Simulation summary

HISS gives a Ge dangling bond (backed by two Si and one Ge) with N in place of the Ge near the interface of SiO2 on relaxed Si0.25Ge0.75(001) (d_int = 0.9 Å (in Si0.25Ge0.75, from interface #1)) (remark: one site in one model; not checked against measurements) a passivation reaction energy (negative if exothermic) exchanging atoms with N2 molecules and Ge (Fermi level at mid-gap of Si0.25Ge0.75) of -0.34 eV.